Calculated properties

Compound  Symmetry  System  Theory  Remark  Cell volume per atom [Å3/atom]
rhombohedral YCsSe$_2$  R3m, No. 160  -  DFT-r2SCAN  -  33
rhombohedral MgCaAsCl  R-3m, No. 166  1.5 GPa  rVV10  -  24
Sc2O2Se  P-3m1  -  MACE-MPA-0 (machine-learned potential)  -  15
tetragonal Hg$_2$OTe  I-42d, No. 122  -  TM  -  25
PtAu  P4/nmm  4 + 4 superlattice  PET-MAD-S 1.6 (machine-learned potential)  -  17
orthorhombic magnesium silicon nitride  Pna2$_1$, No. 33  uniaxial [100] strain of +2.4%  DFT-PBEsol  -  11
orthorhombic PdScSi  Pnma, No. 62  -  PET-OMAD-S (machine-learned potential)  -  16
SnGe4Se2Te3  Cm  -  DFT-r2SCAN  -  27
tetragonal AlFe$_2$Si  P4/mmm, No. 123  -  MS-B86bl  -  11
monoclinic Ca$_4$Zn$_2$SbAsBi$_2$  Cm, No. 8  -  DFT-r2SCAN  -  28
MgLu2IrO6  R-3  -  DFT-HSE06  -  12
trigonal W$_2$TaHf$_2$N$_5$  P3m1, No. 156  -  DFT-r2SCAN  -  11
tetragonal VTlBa$_2$O$_6$  I4/m, No. 87  -  DFT-HSE06  doubtful  14
rhombohedral Al$_4$InP$_5$  R3m, No. 160  3 GPa  DFT-HSE06  -  21
CaMg2AsP  P3m1  3 + 3 superlattice  DFT-r2SCAN  -  22
trigonal RbCs$_2$Br$_3$  P-3m1, No. 164  -  DFT-HSE06  -  47
thortveitite-type calcium pyroarsenate  C2/m, No. 12  -  DFT-PBEsol  -  14
orthorhombic In$_4$Sb$_3$Se  Pmm2, No. 25  -  r2SCAN-L  -  28
hexagonal Cu$_2$LaSi$_3$  P6/mmm, No. 191  -  DFT-r2SCAN  -  16
rhombohedral AuScO$_2$  R-3m, No. 166  -  vdW-DF-cx  -  14
CaGe2Br6  R-3m  -  r2SCAN+rVV10  -  30
tetragonal Au$_2$Pd$_4$MnMgN$_2$  I4/mmm, No. 139  -  DFT-r2SCAN  not the ground state  14
cubic Rh$_2$Ca  Fd-3m, No. 227  -  HSEsol  -  17
Li2PtO3  C2/m  at 5 GPa  r2SCAN+D3(BJ)  -  9